First-principles data

Crystal & Space group & System & Method & Frequency ω at which the normalized cumulative κ$_L$ reaches 50% [cm-1] & Frequency ω at which the normalized cumulative κ$_L$ reaches 90% [cm-1] \\
\hline
CuMg2(PO4)2 & P-1 & at 600 K & DFT (r2SCAN) & 84 & 228 \\